Crystal	Space group	Case	Theory	Remark	Formation energy per atom [eV per atom]
tetragonal ScCrO₄	I4₁/amd	relaxed from the Fddd structure	DFT-LDA	doubtful: it includes the strain energy of another functional's geometry	-2.98